* TiVTaS6 (P3m1, trigonal): rVV10 density 4.552 g/cm^3, avg. NN distance r_NN 2.442 Å, lattice parameter a 3.384 Å, lattice constant c 17.37 Å, average of the 6 shortest interatomic distances from the V site 2.403 Å
* InGaPSb (Cc): HSE06 density 5.195 g/cm^3, avg. NN distance r_NN 2.502 Å, lattice parameter a 8.523 Å, cell parameter along the b axis 8.522 Å, lattice constant c 7.261 Å, β angle of the conventional unit cell 125.1 °